Simulation summary

Mo2Pb3Sb (Fmm2, No. 42); LDA (VWN); DOS near EF (about ±0.2 eV) 0.670 states/eV per atom
TiNi2 (Cmcm, No. 63), +2% [010] uniaxial strain; r2SCAN meta-GGA; distance from nickel to the furthest atom in its first coordination sphere 2.812 Å; mean ε_trans -0.678 %
Ni3Sn2Pb (R32); N12; calculated energy gap 0.00 eV
TiPt5 (Cmmm, No. 65); HISS; calculated energy gap 0.00 eV
Ba4PBiO (I4mm, No. 107), shear strain of +1.5% between the [100] and [001] directions; HSEsol; calculated minimum direct energy gap 1.027 eV; strain energy per atom 0.406 meV atom⁻¹; τ 0.257 GPa
WMo2STe3Se2 (Cm, No. 8), (001) plane strained biaxially by +1.5%; r2SCAN+rVV10; length of lattice vector a 17.80 Å; b 3.446 Å; lattice constant c 7.144 Å; density ρ 7.382 g/cm³; average nearest-neighbor distance 2.562 Å; shortest bond length from Mo to its first coordination sphere 2.420 Å
SnHfO3 (R3m, No. 160), (0001) plane strained biaxially by -3%; mBEEF; calculated energy gap 3.29 eV
Rb2KAlF6 (P-3m1, No. 164); DFT (PBEsol); G_VRH 9.57 GPa; isotropic Young's modulus in the Voigt–Reuss–Hill (VRH) scheme 23.34 GPa; single-crystal elastic constant C11 26.79 GPa; single-crystal elastic constant C12 7.59 GPa; single-crystal elastic constant C13 1.44 GPa
SnAsSe (Pnna, No. 52); DFT-LDA; E_f -0.13 eV atom⁻¹
Na2PdC2 (P-3m1, No. 164), -3.6% [0001] uniaxial strain, lateral dimensions fixed; DFT-LDA; strain energy per atom 32.09 meV atom⁻¹; longitudinal stress in uniaxial tension (+) or compression (−) -17.91 GPa
monocalcium gallate (CaGa2O4) (P21/m, No. 11); r2SCAN meta-GGA; electron effective mass 0.35 mₑ
In3Ga2Al2As7 (R3m, No. 160); r2SCAN meta-GGA; calculated energy gap 0.44 eV